Calculated properties

* hexagonal lithium chloride (P6_3/mmc), (10-10) facet, film thickness 12.3 Å: SCAN electron affinity χ 1.45 eV
* monoclinic Ca6S5 (C2/m), (010) facet, film thickness 6.0 Å: PBEsol electron affinity χ 2.56 eV